compound, system, theory, remark, result
the gas-phase dissociative electron attachment e⁻ + ZrH2 → ZrH⁻ + H, -, ωB97M-V//ωB97X-D3(BJ), not checked against measurements, thermochemical onset at 0 K 2.30 eV
a-In–Ga–Zn–O with cation ratio In:Ga:Zn = 4:1:1, "O atom (bonded to 2 In and 2 Ga at 2.00 to 2.24 Å), pristine, quenched model 2", r2SCAN, such values missed their lab check; a learned potential made the glass, oxygen-17 quadrupolar coupling C_Q 2.46 MHz; quadrupolar asymmetry parameter η_Q 0.62
underdense amorphous InGaZnO4 of density 5.53 g/cm³, "O atom (bonded to 1 In and 2 Zn at 1.85 to 2.03 Å), pristine, quenched model 4", r²SCAN with semicore states, such values missed their lab check; a learned potential made the glass, oxygen-17 quadrupolar coupling C_Q 4.95 MHz
bare α-Al2O3(0001), "surface Al atom (bonded to 6 O; 0.7 Å below the adsorbate-free surface's top heavy atom) beside reacted GeCl4 (split into Cl3Ge (on Al and O) and Cl (on Al)), coverage 0.73 per nm²", r²SCAN ΔSCF on r²SCAN+rVV10 geometries, "its lab check passed, but had no case like this; other products may be lower", aluminum 2p3/2 core-electron binding energy shift (ΔCEBE) from the same level in the substrate 0.06 eV; initial-state term of ΔE_B(Al 2p3/2) relative to the substrate line -0.01 eV; final-state (screening) contribution to the Al 2p3/2 binding energy shift from the substrate line 0.07 eV